Simulation summary

| Compound | Functional | ΦBn [eV] | Work of separation (WoS) [J m⁻²] | Fermi level depth in the slab's bands [eV] | log10 of the p-type contact resistance-area product [Ω cm²] |
|---|---|---|---|---|---|
| type-A epitaxial NiSi2 on 3 × 10²⁰ cm⁻³ doped Si with 1/3 antimony occupancy in plane 2 | LDA | -0.131 | 2.50 | 0.13 | -8.35 |